PBE+D3 run on Si2N2O [Cmc21], -4.5% biaxial strain in the (010) plane finished: computed minimum direct band gap = 5.799 eV
GGA-PBE run on CuMnO2 [No. 2], -1.5% [001] uniaxial strain finished: longest Cu–X distance (X = first-shell neighbor) = 1.841 angstrom, mean transverse normal strain = 0.646 %
PET-OMat-S (machine-learned potential) run on Au2CuInSn4 [No. 10] finished: E_f = -0.1 eV/atom
MS2 run on Li2CuAlAs2 [No. 160] finished: density of states N(E) averaged over approximately E_F ± 0.2 eV = 0.043 states/eV per atom